At the ωB97X-D3(BJ) level, the gas-phase reaction MoO2Br2 + Si(OSiH3)3 → MoOBr2 + Si(O)(OSiH3)3 (second reactant: a molecular model of an E′ centre, which is a threefold Si with an unpaired electron; surface modeled: silica) shows a Hirshfeld charge on the Mo in the first product of 0.67 e, a Si-O distance (new bond in the second product) of 1.67 Å, a Si-O Mayer bond order (new bond in the second product) of 1.19 and a Hirshfeld charge on the Si at the reaction site in the second product of 0.61 e.
According to HSE06, magnesium- and silicon-codoped wurtzite GaN, with 25% and 25% of cation sites occupied, respectively (unstressed, disorder represented by a single Ga24Mg12Si12N48 quasirandom cell) (remark: the same calculation in r2SCAN+rVV10 missed its lab check) has an optical permittivity perpendicular to c of 4.63 and an optical permittivity along c of 4.76.